[r²SCAN + T-matrix and Boltzmann transport] AlN, Al-site As, -2 charge state, As relaxed off-center, excluding scattering by free carriers, orientationally averaged (remark: this method missed its lab check on dopants that give free carriers; the defect's scattering is probably a little low; rough, as it's largely extrapolated to long waves): phonon thermal conductivity at room temperature and a defect density of 1 × 10²¹ cm⁻³ = 27.9 W m-1 K-1
[HSE06 (partly with r²SCAN force constants) + T-matrix and Boltzmann transport] diamond-cubic Ge in Fd-3m, Y on Ge's site, charge -1, Y relaxed off the site, no free-carrier scattering, 1e20 defects/cm³ (remark: the same calculation in r2SCAN missed its lab check on dopants that give free carriers; from a small supercell, whose images affect the defect strongly; rough, as an atom is too loosely held to be harmonic): lattice thermal conductivity at room temperature with a boundary scattering length of 20 nm = 5.57 W m-1 K-1, lattice thermal conductivity at room temperature with a boundary scattering length of 100 nm = 9.03 W m-1 K-1, lattice thermal conductivity at room temperature with a boundary scattering length of 1000 nm = 12.6 W m-1 K-1
[HSE06 (partly with r²SCAN force constants) + T-matrix and Boltzmann transport] ZnO, O-site S, charge state 0, orientational average (remark: the same calculation in r2SCAN missed its lab check): lattice thermal conductivity at room temperature for a defect concentration of 1 × 10¹⁷ cm⁻³ = 54.1 W m-1 K-1, phonon thermal conductivity at room temperature and a defect density of 1 × 10¹⁸ cm⁻³ = 54.0 W m-1 K-1, κph (T = 300 K, n_def = 1 × 10¹⁹ cm⁻³) = 52.6 W m-1 K-1, lattice thermal conductivity at room temperature for a defect concentration of 1 × 10²⁰ cm⁻³ = 44.2 W m-1 K-1, phonon thermal conductivity at room temperature and a defect density of 1 × 10²¹ cm⁻³ = 25.8 W m-1 K-1
[PBEsol (partly with r²SCAN force constants) + T-matrix and Boltzmann transport] 3C-SiC in F-43m, Ti on Si's site, neutral, 1e20 defects/cm³ (remark: the same calculation in r2SCAN missed its lab check; may not be converged in the phonon mesh; from a small supercell, whose images affect the defect strongly): lattice thermal conductivity at room temperature with a boundary scattering length of 20 nm = 30.6 W m-1 K-1, lattice thermal conductivity at room temperature with a boundary scattering length of 100 nm = 69.9 W m-1 K-1, lattice thermal conductivity at room temperature with a boundary scattering length of 1000 nm = 131 W m-1 K-1
[r²SCAN + T-matrix and Boltzmann transport] diamond cubic Si in Fd-3m, Pd on Si's site, neutral, 1e20 defects/cm³ (remark: this method missed its lab check; rough, as its electronic state depends on the k-points; rough, as an atom is too loosely held to be harmonic): lattice thermal conductivity at room temperature with defect scattering from the mass difference only = 81.6 W m-1 K-1, lattice thermal conductivity κL at room temperature including only the force-constant perturbation of the defect = 39.3 W m-1 K-1
[PBEsol (partly with r²SCAN force constants) + T-matrix and Boltzmann transport] beta-Si3N4 in P63/m, As on N's site, 6h N site, charge +2, As relaxed off the site, like an interstitial beside a vacancy, no free-carrier scattering, averaged over directions (remark: the same calculation in r2SCAN missed its lab check on dopants that give free carriers; the defect's scattering is probably a little low; this method makes the pure crystal's conductivity far too high): lattice thermal conductivity at room temperature for a defect concentration of 1 × 10¹⁷ cm⁻³ = 162 W m-1 K-1, phonon thermal conductivity at room temperature and a defect density of 1 × 10¹⁸ cm⁻³ = 153 W m-1 K-1, κph (T = 300 K, n_def = 1 × 10¹⁹ cm⁻³) = 112 W m-1 K-1, lattice thermal conductivity at room temperature for a defect concentration of 1 × 10²⁰ cm⁻³ = 47.7 W m-1 K-1
[HSE06 (partly with r²SCAN force constants) + T-matrix and Boltzmann transport] wurtzite GaN in P63mc, Mo on Ga's site, charge +1, 2 unpaired electrons, no free-carrier scattering, averaged over directions (remark: the same calculation in r2SCAN missed its lab check on dopants that give free carriers; the defect's scattering is probably a little low; leaves out scattering by the defect's spin or reorientation; from a small supercell, whose images affect the defect strongly): lattice thermal conductivity at room temperature for a defect concentration of 1 × 10¹⁷ cm⁻³ = 238 W m-1 K-1, phonon thermal conductivity at room temperature and a defect density of 1 × 10¹⁸ cm⁻³ = 236 W m-1 K-1, κph (T = 300 K, n_def = 1 × 10¹⁹ cm⁻³) = 217 W m-1 K-1, lattice thermal conductivity at room temperature for a defect concentration of 1 × 10²⁰ cm⁻³ = 144 W m-1 K-1, phonon thermal conductivity at room temperature and a defect density of 1 × 10²¹ cm⁻³ = 59.9 W m-1 K-1
[r²SCAN + T-matrix and Boltzmann transport] tetragonal rutile SnO2, Sn-site Ti, neutral defects, 1 × 10²⁰ cm⁻³, directionally averaged (remark: this method missed its lab check): lattice thermal conductivity at room temperature with defect scattering from the mass difference only = 42.0 W m-1 K-1, lattice thermal conductivity κL at room temperature including only the force-constant perturbation of the defect = 42.5 W m-1 K-1
[HSE06 (partly with r²SCAN force constants) + T-matrix and Boltzmann transport] monoclinic Ga2O3, H in an interstitial position, direction-averaged, q = +1, n_def = 1e20 cm⁻³, carrier-phonon scattering not included (remark: the same calculation in r2SCAN missed its lab check on dopants that give free carriers; the defect's scattering is probably a little low): lattice thermal conductivity at room temperature with defect scattering from force-constant changes only (defect mass neglected) = 15.4 W m-1 K-1
[r²SCAN + T-matrix and Boltzmann transport] C in Fd-3m, substitutional In, q = -1, no scattering by free electrons or holes (remark: this method missed its lab check on dopants that give free carriers; rough, as it's largely extrapolated to long waves): phonon thermal conductivity at room temperature and a defect density of 1 × 10²¹ cm⁻³ = 112 W m-1 K-1
[HSE06 (partly with r²SCAN force constants) + T-matrix and Boltzmann transport] sapphire (Al2O3), Al-site Ca, direction-averaged, q = -1, n_def = 1e20 cm⁻³, carrier-phonon scattering not included (remark: the same calculation in r2SCAN missed its lab check on dopants that give free carriers; the defect's scattering is probably a little low): lattice thermal conductivity at room temperature with a boundary scattering length of 20 nm = 10.9 W m-1 K-1, lattice thermal conductivity at room temperature with a boundary scattering length of 100 nm = 17.3 W m-1 K-1, lattice thermal conductivity at room temperature with a boundary scattering length of 1000 nm = 25.3 W m-1 K-1
[PBEsol (partly with r²SCAN force constants) + T-matrix and Boltzmann transport] AlSb, Al-site Ge, 1E20 defects/cc, defect charge +1, free-carrier scattering off (remark: the same calculation in r2SCAN missed its lab check on dopants that give free carriers): lattice thermal conductivity at room temperature with defect scattering from the mass difference only = 34.2 W m-1 K-1
[r²SCAN + T-matrix and Boltzmann transport] bixbyite In2O3 in Ia-3, O-site C, q = -1, 1 unpaired spin, defect density 1e20 cm⁻³, without phonon-carrier scattering (remark: this method missed its lab check on dopants that give free carriers; the defect's scattering is probably a little low; leaves out scattering by the defect's spin or reorientation; the change in the bonds probably reaches beyond the atoms calculated): lattice thermal conductivity κL at room temperature including only the force-constant perturbation of the defect = 12.1 W m-1 K-1
[HSE06 (partly with r²SCAN force constants) + T-matrix and Boltzmann transport] ZnInGaO4 in R3m, Ga-site Hf, ordered approximant, 1e20 defects/cc, each with charge +1, excl. free-carrier scattering, directional avg. (remark: the same calculation in r2SCAN missed its lab check on dopants that give free carriers; the defect's scattering is probably a little low; the real, disordered material conducts heat much less well): lattice thermal conductivity κL at room temperature including only the force-constant perturbation of the defect = 24.6 W m-1 K-1
[HSE06 (partly with r²SCAN force constants) + T-matrix and Boltzmann transport] InP, P-site As, uncharged defects, concentration 1×10^20 cm^-3 (remark: the same calculation in r2SCAN missed its lab check): lattice thermal conductivity at room temperature with defect scattering from the mass difference only = 54.0 W m-1 K-1, lattice thermal conductivity κL at room temperature including only the force-constant perturbation of the defect = 67.8 W m-1 K-1
[PBEsol (partly with r²SCAN force constants) + T-matrix and Boltzmann transport] zinc-blende GeSi in F-43m, Ge-site Zr, ordered structure, neutral charge state, off-center Zr, defect concentration 1×10²⁰ cm⁻³ (remark: the same calculation in r2SCAN missed its lab check; from a small supercell, whose images affect the defect strongly; the real, disordered material conducts heat much less well): lattice thermal conductivity at room temperature with a boundary scattering length of 20 nm = 6.54 W m-1 K-1, lattice thermal conductivity at room temperature with a boundary scattering length of 100 nm = 12.0 W m-1 K-1, lattice thermal conductivity at room temperature with a boundary scattering length of 1000 nm = 20.6 W m-1 K-1
[r²SCAN + T-matrix and Boltzmann transport] cubic BAs, As-site H, 1×10²⁰ defects per cm³ in the -1 charge state, 1 unpaired spin each, H displaced from the lattice site, without phonon-carrier scattering (remark: this method missed its lab check on dopants that give free carriers; leaves out scattering by the defect's spin or reorientation): lattice thermal conductivity at room temperature with a boundary scattering length of 20 nm = 16.1 W m-1 K-1, lattice thermal conductivity at room temperature with a boundary scattering length of 100 nm = 35.0 W m-1 K-1, lattice thermal conductivity at room temperature with a boundary scattering length of 1000 nm = 57.9 W m-1 K-1
[HSE06 (partly with r²SCAN force constants) + T-matrix and Boltzmann transport] MgO, As in an interstitial position, 1E20 defects/cc, defect charge +3, free-carrier scattering off (remark: the same calculation in r2SCAN missed its lab check on dopants that give free carriers; the defect's scattering is probably a little low): lattice thermal conductivity at room temperature with defect scattering from force-constant changes only (defect mass neglected) = 31.0 W m-1 K-1
[r²SCAN + T-matrix and Boltzmann transport] AlAs, Al-site B, electrically neutral (remark: this method missed its lab check): lattice thermal conductivity at room temperature for a defect concentration of 1 × 10¹⁷ cm⁻³ = 100 W m-1 K-1, phonon thermal conductivity at room temperature and a defect density of 1 × 10¹⁸ cm⁻³ = 99.1 W m-1 K-1, κph (T = 300 K, n_def = 1 × 10¹⁹ cm⁻³) = 89.4 W m-1 K-1, lattice thermal conductivity at room temperature for a defect concentration of 1 × 10²⁰ cm⁻³ = 57.1 W m-1 K-1, phonon thermal conductivity at room temperature and a defect density of 1 × 10²¹ cm⁻³ = 25.7 W m-1 K-1
[HSE06 (partly with r²SCAN force constants) + T-matrix and Boltzmann transport] B3 AlP, Al-site Na, q = -2, no scattering by free electrons or holes (remark: the same calculation in r2SCAN missed its lab check on dopants that give free carriers; the defect's scattering is probably a little low): lattice thermal conductivity at room temperature for a defect concentration of 1 × 10¹⁷ cm⁻³ = 105 W m-1 K-1, phonon thermal conductivity at room temperature and a defect density of 1 × 10¹⁸ cm⁻³ = 102 W m-1 K-1, κph (T = 300 K, n_def = 1 × 10¹⁹ cm⁻³) = 85.1 W m-1 K-1, lattice thermal conductivity at room temperature for a defect concentration of 1 × 10²⁰ cm⁻³ = 45.6 W m-1 K-1, phonon thermal conductivity at room temperature and a defect density of 1 × 10²¹ cm⁻³ = 16.4 W m-1 K-1
[HSE06 (partly with r²SCAN force constants) + T-matrix and Boltzmann transport] InAs, In-site Sb, 1E20 defects/cc, defect charge +2, free-carrier scattering off (remark: the same calculation in r2SCAN missed its lab check on dopants that give free carriers): lattice thermal conductivity at room temperature with defect scattering from the mass difference only = 27.2 W m-1 K-1
[HSE06 (partly with r²SCAN force constants) + T-matrix and Boltzmann transport] c-BN, C in an interstitial position, q = +1, 1 unpaired spin, defect density 1e20 cm⁻³, without phonon-carrier scattering (remark: the same calculation in r2SCAN missed its lab check on dopants that give free carriers; the defect's scattering is probably a little low; leaves out scattering by the defect's spin or reorientation; from a small supercell, whose images affect the defect strongly): lattice thermal conductivity at room temperature with defect scattering from force-constant changes only (defect mass neglected) = 431 W m-1 K-1
[r²SCAN + T-matrix and Boltzmann transport] zinc-blende GaAs in F-43m, Br on As's site, charge +2, no free-carrier scattering, 1e20 defects/cm³ (remark: this method missed its lab check on dopants that give free carriers; the defect's scattering is probably a little low): lattice thermal conductivity κL at room temperature including only the force-constant perturbation of the defect = 24.5 W m-1 K-1
[HSE06 (partly with r²SCAN force constants) + T-matrix and Boltzmann transport] monoclinic HfO2 in P21/c, H on O's site, threefold O site, charge +1, no free-carrier scattering, 1e20 defects/cm³, axes a < b < c (remark: the same calculation in r2SCAN missed its lab check on dopants that give free carriers; the defect's scattering is probably a little low; the host's anharmonic force constants fit less well than usual): lattice thermal conductivity along the a axis at room temperature = 12.4 W m-1 K-1, lattice thermal conductivity along the b axis at room temperature = 13.1 W m-1 K-1, lattice contribution to the thermal conductivity normal to both the a and b axes at room temperature = 10.6 W m-1 K-1